| crystal | space group | case | theory | strain-induced change in total energy [meV atom⁻¹] | uniaxial normal stress (compression negative) [GPa] |
|---|---|---|---|---|---|
| magnesium aluminum titanium oxide (MgAl$_2$TiO$_6$) | #146 | -1.2% axial strain in the [0001] direction | r²SCAN | 1.360 | -3.908 |
| ordered In$_{0.5}$Ga$_{0.5}$P$_{0.25}$Sb$_{0.75}$ | #156 | -0.8% axial strain in the [0001] direction | HSE | 0.630 | -0.832 |